DFT results

beta-Ga2O3 (C2/m), S on O's site next to a vacancy of O, on the O site with 3 Ga neighbours at a mean 1.91 Å and the O site with 4 Ga neighbours at a mean 2.01 Å, net spin 1 μB at charge +3 and 0 μB at charge +2 by DD-r2SCAN (remark: one charge is never the lowest (negative U); the same atoms are lower as another defect; the pair isn't bound at some charges) => transition level above valence band (+3/+2) 1.05 eV, transition level below conduction band (+3/+2) 4.50 eV
InF3 bulk phase (R-3c), etch reaction InF3(s) + Hdmae(g) → InF2(dmae)(g) + HF(g) (dmae = 2-dimethylaminoethoxide) by HSE06-D3(BJ)//r2SCAN+rVV10 (remark: only r2SCAN+rVV10 has a lab check's verdict) => overall reaction energy per atom removed 2.47 eV
reaction Pt(CH3)3(Cp)* → Pt(cyclo[CCHCHCHCH])(CH3)3* + H* on Si-terminated PtSi(011) (axes b < a < c) precovered with 17.7 Pt per nm², surface cell area 1.58 nm² by r2SCAN+rVV10//rev-vdW-DF2 (remark: the same calculation in rev-vdW-DF2 missed its lab check on clean surfaces' barriers; the surface itself rearranges) => energy of the transition state relative to the gas-phase reactant -1.17 eV
ordered Hf0.5Zr0.5O2 (Pc), substitutional C on the O site next to substitutional Y on the Zr site, polar orthorhombic phase, alternating Hf and Zr (001) planes, +1 charge state, 3-fold coordinated O site, C1 symmetry by RPBE at r2SCAN's lattice => mean distance from C to 2 O neighbours (for the defect's C) 1.502 Å